First-principles data

WMoTe4, sheet, +2% uniaxial strain along a shortest lattice vector, other dimensions held by DFT-PBE (remark: doubtful: it includes the strain energy of another functional's geometry) -> energy relative to the unstrained structure -4.984 meV/atom
V2WCN2 in Amm2, ε_biax = +3% in the (001) plane by DFT-PBEsol (remark: doubtful) -> energy relative to the unstrained structure 41.22 meV/atom
Nb3V3As2 in R32, +1.6% uniaxial deformation along [11-20], cell otherwise fixed by SevenNet-l3i5 (machine-learned potential) -> energy relative to the unstrained structure 3.669 meV/atom, uniaxial tensile stress (negative in compression) 4.763 GPa
Li2SrNb2O7 in I4/mmm, ε_biax = +2% in the (001) plane by PET-OMat-S (machine-learned potential) -> energy relative to the unstrained structure 8.934 meV/atom, average in-plane stress (tensile positive) 5.708 GPa
Co2Ni5 in Immm, +2% uniaxial deformation along [100], cell otherwise fixed by PET-OMat-S (machine-learned potential) -> energy relative to the unstrained structure 4.412 meV/atom, uniaxial tensile stress (negative in compression) 6.343 GPa
Fe5CoSe6 in P-3m1, +1.5% uniaxial deformation along [11-20], cell otherwise fixed by PET-OMat-S (machine-learned potential) -> energy relative to the unstrained structure 1.389 meV/atom, uniaxial tensile stress (negative in compression) 1.747 GPa
CuAu-I ordered InGaAs2 in P-4m2, +3% uniaxial strain along [110] by HSE03 (remark: doubtful: it includes the strain energy of another functional's geometry) -> energy relative to the unstrained structure 1.961 meV/atom
Sc2TiSiO7 in Cm, +0.5% uniaxial strain along [100] by rigid-ion Morse (force field) -> energy relative to the unstrained structure 0.082 meV/atom, uniaxial tensile stress (negative in compression) 0.401 GPa
ordered Sn0.125Si0.875 in P-43m, ε_biax = -1% in the (001) plane by DFT (LDA) -> energy relative to the unstrained structure 2.039 meV/atom, average in-plane stress (tensile positive) -1.544 GPa
ordered Ba0.5Sr0.5NbO3 in P4/mmm, +4.5% shear, axes [110] and [001] by SevenNet-l3i5 (machine-learned potential) -> energy relative to the unstrained structure 4.807 meV/atom, shear stress 2.449 GPa
Cd2HgF6 in P-3m1, ε_biax = +1.5% in the (0001) plane by DFT (r2SCAN) -> energy relative to the unstrained structure 1.595 meV/atom, average in-plane stress (tensile positive) 1.482 GPa
C14 Laves phase TiFe2 in P6_3/mmc, ε_biax = +1% in the (11-20) plane by EAM (force field) -> energy relative to the unstrained structure 2.637 meV/atom, average in-plane stress (tensile positive) 3.114 GPa
SrSbP in P4/nmm, ε_biax = +2.4% in the (001) plane by DFT-PBEsol -> energy relative to the unstrained structure 12.12 meV/atom, average in-plane stress (tensile positive) 2.716 GPa
MoCrS4 in P-6m2, ε_biax = +2.4% in the (0001) plane by DFT (LDA) -> energy relative to the unstrained structure 15.47 meV/atom, average in-plane stress (tensile positive) 6.319 GPa
MgCd2Zn3O6 in Cm, [001] axis strained uniaxially by +1.5% by DFT-PBEsol -> energy relative to the unstrained structure 0.725 meV/atom, uniaxial tensile stress (negative in compression) 1.232 GPa
ordered CdSe0.5Te0.5 in R3m, ε_biax = -1.2% in the (0001) plane by SevenNet-0 (machine-learned potential) -> energy relative to the unstrained structure 1.403 meV/atom, average in-plane stress (tensile positive) -0.580 GPa